Simulation summary

compound & symmetry & system & functional & remark & formation energy [eV] \\
\hline
Nb2SSe3 & P3m1, no. 156 & neutral Se-site vacancy (site 3 of 3), 24-atom cell, from the pure elements & rev-vdW-DF2 & doubtful: it includes the strain energy of another functional's geometry & 2.24 \\
vanadium germanide (VGe3) & Pm-3n, no. 223 & neutral vanadium-on-Ge antisite defect, 32-atom cell, Ge-rich & PET-OMat-S (machine-learned potential) & - & -1.36 \\
FeAsS & P21/c & neutral Fe-on-S antisite, 36-atom cell, from the pure elements & PBEsol & - & 4.19 \\
β-MoB2 & R-3m & neutral B vacancy (site 1 of 2), 24-atom cell, Mo-rich & r2SCAN & - & 2.11 \\
IrPtO4 & P-3m1 & neutral O vacancy (next to 3 Ir), 24-atom cell, from the pure elements & PBE & doubtful: it includes the strain energy of another functional's geometry & 2.52 \\
Zn5S2Te3 & Cm, no. 8 & neutral H interstitial, 30-atom cell, from the pure elements & MACE-MPA-0+D3(BJ) (machine-learned potential) & - & 1.05 \\
scandium indium gallium nitride (Sc2In2GaN5) & R3m, no. 160 & neutral O interstitial, 30-atom cell, from the pure elements & SevenNet-l3i5 (machine-learned potential) & - & -0.14 \\
intermetallic MgLaGa & P31m, no. 157 & neutral Mg-on-La antisite defect, 27-atom cell, from the pure elements & r2SCAN & - & 1.35 \\